Crystal, Symmetry, Functional, CO adsorption energy (HSE06+D4) [eV]
PdBi14Br16 (1-10), P-1, the study of adsorption in HSE06+D4 (starting from r2SCAN+rVV10's structures), -0.19
HgAg2SiTeS3 (010), Cm, the study of adsorption in HSE06+D4 (starting from r2SCAN+rVV10's structures), -0.46